TaFeP₂ [Pnma, orthorhombic] was studied in r²SCAN, where its field gradient Vzz (Ta) equals 6.04 ×10²¹ V/m², its field gradient's asymmetry (Ta) equals 0.28, its quadrupole coupling size (Ta) equals 463 MHz, its highest NQR line (Ta) equals 98.4 MHz, its field gradient Vzz (Fe) equals -5.34 ×10²¹ V/m² and its field gradient's asymmetry (Fe) equals 0.10.
Within r²SCAN+rVV10, C6H6N2O8U [Pc] is found to have a field gradient Vzz (U) of 109 ×10²¹ V/m² and a field gradient's asymmetry (U) of 0.30.